{"formula": "adsorbate-free Rh(111)", "case": "surface Rh atom (bonded to 9 Rh, and to N of the adsorbate; 0.1 Å above the adsorbate-free surface's top heavy atom; one of 3 alike) beside intact adsorbed N2O, surface coverage 1.01 nm⁻²", "xc": "RPBE ΔSCF on r²SCAN+rVV10 geometries", "remark": "at best metastable, as a reacted form is lower", "rhodium 3d5/2 electron binding energy below the Fermi level after calibration against a single experimental peak [eV]": 307.03, "Rh 3d5/2 chemical shift referenced to the substrate's own Rh 3d5/2 line [eV]": -0.19}